{"formula": "amorphous InGaZnO4 (cooled at 270 K/ps)", "case": "In atom (bonded to 5 O at 2.04 to 2.22 Å), defect-free, quenched sample 1", "xc": "HSE06 on r2SCAN geometries", "remark": "such values missed their lab check, which had only other elements; a learned potential made the glass", "¹¹⁵In quadrupole coupling C_Q (eQV_zz/h) [MHz]": -225}